When CsHf<sub>20</sub>C<sub>16</sub>Sb<sub>8</sub> (P-3m1) is calculated with r²SCAN+rVV10, the mean surface energy of the equilibrium shape is 0.54 J/m², the share of the equilibrium shape on its main form of face is 75 %, the flatness of the equilibrium shape is 6.3, the elongation of the equilibrium shape is 1, the sphericity of the equilibrium shape is 0.54 and the formation energy of a 5 nm particle is -0.824 eV per atom.
We ran r2SCAN meta-GGA on YPd<sub>5</sub>Hg<sub>2</sub> (I4/mmm) (face: (0 0 1)) and found that its mean surface energy of the equilibrium shape is 1.11 J/m², its share of the equilibrium shape on its main form of face is 40 %, its flatness of the equilibrium shape is 1.12, its elongation of the equilibrium shape is 1, its sphericity of the equilibrium shape is 0.94 and its formation energy of a 5 nm particle is -0.368 eV per atom.
When NdTaO4 (P21/c) is calculated with r2SCAN meta-GGA, the mean surface energy of the equilibrium shape is 0.90 J/m², the share of the equilibrium shape on its main form of face is 39 %, the flatness of the equilibrium shape is 1.09, the elongation of the equilibrium shape is 1.02, the sphericity of the equilibrium shape is 0.89 and the formation energy of a 5 nm particle is -3.372 eV per atom.
When Mg4UON4 (I4/m) (face: (0 0 1)) is calculated with r2SCAN meta-GGA, the mean surface energy of the equilibrium shape is 1.15 J/m², the share of the equilibrium shape on its main form of face is 49 %, the flatness of the equilibrium shape is 1.61, the elongation of the equilibrium shape is 1, the sphericity of the equilibrium shape is 0.80 and the formation energy of a 5 nm particle is -1.451 eV per atom.
When PbSc<sub>2</sub>YN (#123) (face: (0 0 1)) is calculated with r2SCAN meta-GGA, the mean surface energy of the equilibrium shape is 1.05 J/m², the share of the equilibrium shape on its main form of face is 26 %, the flatness of the equilibrium shape is 1.16, the elongation of the equilibrium shape is 1, the sphericity of the equilibrium shape is 0.93 and the formation energy of a 5 nm particle is -0.976 eV per atom.
We ran r2SCAN meta-GGA on W<sub>7</sub>Fe<sub>12</sub>Ga<sub>6</sub> (R-3m) and found that its mean surface energy of the equilibrium shape is 1.88 J/m², its share of the equilibrium shape on its main form of face is 59 %, its flatness of the equilibrium shape is 1, its elongation of the equilibrium shape is 1.27, its sphericity of the equilibrium shape is 0.92 and its formation energy of a 5 nm particle is 0.269 eV per atom.
When rock-salt manganese mononitride is calculated with r2SCAN meta-GGA, the mean surface energy of the equilibrium shape is 0.97 J/m², the elongation of the equilibrium shape is 1.01, the sphericity of the equilibrium shape is 0.81 and the formation energy of a 5 nm particle is -0.505 eV per atom.
When CsCuS (Pnma) is calculated with r²SCAN+rVV10, the mean surface energy of the equilibrium shape is 0.39 J/m², the share of the equilibrium shape on its main form of face is 25 %, the flatness of the equilibrium shape is 1.03, the elongation of the equilibrium shape is 1.01, the sphericity of the equilibrium shape is 0.95 and the formation energy of a 5 nm particle is -0.781 eV per atom.
We ran r²SCAN+rVV10 on Cu4Sn3Sb (P3m1) (remark: with most of the surface rearranged) and found that its mean surface energy of the equilibrium shape is 0.67 J/m², its share of the equilibrium shape on its main form of face is 49 %, its flatness of the equilibrium shape is 2.1, its elongation of the equilibrium shape is 1, its sphericity of the equilibrium shape is 0.84 and its formation energy of a 5 nm particle is 0.146 eV per atom.
When KY<sub>2</sub>Ge<sub>2</sub>Te<sub>2</sub> (R-3m) is calculated with r²SCAN+rVV10, the mean surface energy of the equilibrium shape is 0.54 J/m², the share of the equilibrium shape on its main form of face is 43 %, the flatness of the equilibrium shape is 1.07, the elongation of the equilibrium shape is 1 and the formation energy of a 5 nm particle is -1.043 eV per atom.
When VBO4 (C2/c) is calculated with r2SCAN meta-GGA, the mean surface energy of the equilibrium shape is 0.30 J/m², the share of the equilibrium shape on its main form of face is 56 %, the flatness of the equilibrium shape is 1.91, the elongation of the equilibrium shape is 1.21, the sphericity of the equilibrium shape is 0.81 and the formation energy of a 5 nm particle is -2.444 eV per atom.
We ran r2SCAN meta-GGA on Cd<sub>2</sub>Ti<sub>4</sub>N<sub>3</sub> (P-3m1) and found that its mean surface energy of the equilibrium shape is 1.07 J/m², its share of the equilibrium shape on its main form of face is 43 %, its flatness of the equilibrium shape is 1.86, its elongation of the equilibrium shape is 1, its sphericity of the equilibrium shape is 0.81 and its formation energy of a 5 nm particle is -1.233 eV per atom.
We ran r2SCAN meta-GGA on D019 Fe<sub>3</sub>Ga and found that its mean surface energy of the equilibrium shape is 1.91 J/m², its share of the equilibrium shape on its main form of face is 36 %, its flatness of the equilibrium shape is 1, its elongation of the equilibrium shape is 1.11, its sphericity of the equilibrium shape is 0.95 and its formation energy of a 5 nm particle is 0.095 eV per atom.
When Ti<sub>5</sub>CuSb<sub>3</sub> (P6<sub>3</sub>/mcm) (face: (0 0 1)) is calculated with r2SCAN meta-GGA, the mean surface energy of the equilibrium shape is 1.33 J/m², the share of the equilibrium shape on its main form of face is 56 %, the flatness of the equilibrium shape is 1, the elongation of the equilibrium shape is 1.12, the sphericity of the equilibrium shape is 0.93 and the formation energy of a 5 nm particle is -0.360 eV per atom.
We ran r2SCAN meta-GGA on LuPSe (Pnma) and found that its mean surface energy of the equilibrium shape is 0.45 J/m², its share of the equilibrium shape on its main form of face is 52 %, its flatness of the equilibrium shape is 2.62, its elongation of the equilibrium shape is 1.02, its sphericity of the equilibrium shape is 0.76 and its formation energy of a 5 nm particle is -1.432 eV per atom.
We ran r²SCAN+rVV10 on LiLaGeS<sub>3</sub> (Pnma) and found that its mean surface energy of the equilibrium shape is 0.57 J/m², its share of the equilibrium shape on its main form of face is 38 %, its flatness of the equilibrium shape is 1.38, its elongation of the equilibrium shape is 1.14, its sphericity of the equilibrium shape is 0.91 and its formation energy of a 5 nm particle is -1.411 eV per atom.
We ran r2SCAN meta-GGA on thoreaulite (SnTa<sub>2</sub>O<sub>6</sub>) and found that its mean surface energy of the equilibrium shape is 0.70 J/m², its share of the equilibrium shape on its main form of face is 42 %, its flatness of the equilibrium shape is 1.63, its elongation of the equilibrium shape is 1.04, its sphericity of the equilibrium shape is 0.86 and its formation energy of a 5 nm particle is -2.665 eV per atom.
When TlBa<sub>6</sub>Ru<sub>4</sub>NbO<sub>18</sub> (P-3m1) (face: (0 0 1)) is calculated with r²SCAN+rVV10, the mean surface energy of the equilibrium shape is 0.52 J/m², the share of the equilibrium shape on its main form of face is 65 %, the flatness of the equilibrium shape is 3.64, the elongation of the equilibrium shape is 1, the sphericity of the equilibrium shape is 0.69 and the formation energy of a 5 nm particle is -2.191 eV per atom.
When HgZnTi5N4 (P3m1) is calculated with r2SCAN meta-GGA, the mean surface energy of the equilibrium shape is 1.24 J/m², the share of the equilibrium shape on its main form of face is 67 %, the flatness of the equilibrium shape is 1.44, the elongation of the equilibrium shape is 1, the sphericity of the equilibrium shape is 0.83 and the formation energy of a 5 nm particle is -1.337 eV per atom.
We ran r²SCAN+rVV10 on BiTaSe<sub>2</sub> (P-6m2) (remark: with most of the surface rearranged) and found that its mean surface energy of the equilibrium shape is 0.74 J/m², its share of the equilibrium shape on its main form of face is 37 %, its flatness of the equilibrium shape is 1.38, its elongation of the equilibrium shape is 1, its sphericity of the equilibrium shape is 0.93 and its formation energy of a 5 nm particle is -0.526 eV per atom.
We ran r²SCAN+rVV10 on MgIn<sub>8</sub> (I4/mmm) and found that its mean surface energy of the equilibrium shape is 0.54 J/m², its share of the equilibrium shape on its main form of face is 31 %, its flatness of the equilibrium shape is 1, its elongation of the equilibrium shape is 1.05, its sphericity of the equilibrium shape is 0.96 and its formation energy of a 5 nm particle is 0.080 eV per atom.
When lanthanum vanadate (LaVO<sub>4</sub>) (Pbcn) is calculated with r2SCAN meta-GGA, the mean surface energy of the equilibrium shape is 0.69 J/m², the share of the equilibrium shape on its main form of face is 41 %, the flatness of the equilibrium shape is 1.12, the elongation of the equilibrium shape is 1.06, the sphericity of the equilibrium shape is 0.89 and the formation energy of a 5 nm particle is -3.185 eV per atom.
We ran r2SCAN meta-GGA on Rb3MnCr4Sb2O14 (P-1) (remark: with most of the surface rearranged) and found that its mean surface energy of the equilibrium shape is 0.62 J/m², its share of the equilibrium shape on its main form of face is 46 %, its flatness of the equilibrium shape is 2.18, its elongation of the equilibrium shape is 1.06, its sphericity of the equilibrium shape is 0.81 and its formation energy of a 5 nm particle is -1.984 eV per atom.
We ran r²SCAN+rVV10 on Ba<sub>6</sub>Hf<sub>3</sub>O<sub>10</sub>(O<sub>2</sub>)<sub>2</sub> (C2/c) and found that its mean surface energy of the equilibrium shape is 0.88 J/m², its share of the equilibrium shape on its main form of face is 56 %, its flatness of the equilibrium shape is 2.23, its elongation of the equilibrium shape is 1.03, its sphericity of the equilibrium shape is 0.78 and its formation energy of a 5 nm particle is -3.112 eV per atom.
When YHfN (R-3m) is calculated with r2SCAN meta-GGA, the mean surface energy of the equilibrium shape is 1.30 J/m², the flatness of the equilibrium shape is 1.24, the elongation of the equilibrium shape is 1, the sphericity of the equilibrium shape is 0.89 and the formation energy of a 5 nm particle is -1.057 eV per atom.
When CsIn<sub>4</sub>Sb<sub>5</sub> (Pm) is calculated with r²SCAN+rVV10 (remark: with most of the surface rearranged), the mean surface energy of the equilibrium shape is 0.41 J/m², the share of the equilibrium shape on its main form of face is 39 %, the flatness of the equilibrium shape is 1.52, the elongation of the equilibrium shape is 1.01, the sphericity of the equilibrium shape is 0.87 and the formation energy of a 5 nm particle is -0.135 eV per atom.
We ran r²SCAN+rVV10 on CsNb<sub>4</sub>Si<sub>4</sub>Sb<sub>4</sub> (Cmmm) and found that its mean surface energy of the equilibrium shape is 0.65 J/m², its share of the equilibrium shape on its main form of face is 53 %, its flatness of the equilibrium shape is 3, its elongation of the equilibrium shape is 1.02, its sphericity of the equilibrium shape is 0.76 and its formation energy of a 5 nm particle is -0.252 eV per atom.
When Sr4BeSb2Te2 (Pccm) is calculated with r²SCAN+rVV10, the mean surface energy of the equilibrium shape is 0.46 J/m², the share of the equilibrium shape on its main form of face is 36 %, the flatness of the equilibrium shape is 1.07, the elongation of the equilibrium shape is 1.2, the sphericity of the equilibrium shape is 0.81 and the formation energy of a 5 nm particle is -1.265 eV per atom.
We ran r²SCAN+U on Ba<sub>3</sub>Ni<sub>2</sub>PtO<sub>9</sub> (P6<sub>3</sub>/mmc) and found that its mean surface energy of the equilibrium shape is 0.83 J/m², its share of the equilibrium shape on its main form of face is 71 %, its flatness of the equilibrium shape is 1, its elongation of the equilibrium shape is 3.21 and its formation energy of a 5 nm particle is -1.739 eV per atom.
We ran r²SCAN+rVV10 on NdOI (P4/nmm) (face: (0 0 1)) and found that its mean surface energy of the equilibrium shape is 0.32 J/m², its share of the equilibrium shape on its main form of face is 74 %, its flatness of the equilibrium shape is 6.41, its elongation of the equilibrium shape is 1, its sphericity of the equilibrium shape is 0.57 and its formation energy of a 5 nm particle is -2.882 eV per atom.
When Rb<sub>4</sub>Sn<sub>2</sub>Te<sub>7</sub> (C2/c) is calculated with r²SCAN+rVV10, the mean surface energy of the equilibrium shape is 0.19 J/m², the share of the equilibrium shape on its main form of face is 32 %, the flatness of the equilibrium shape is 1.39, the elongation of the equilibrium shape is 1.3, the sphericity of the equilibrium shape is 0.87 and the formation energy of a 5 nm particle is -0.695 eV per atom.
We ran r2SCAN meta-GGA on Ca4N2Cl (R-3m) and found that its mean surface energy of the equilibrium shape is 0.58 J/m², its flatness of the equilibrium shape is 1.25, its elongation of the equilibrium shape is 1 and its formation energy of a 5 nm particle is -1.318 eV per atom.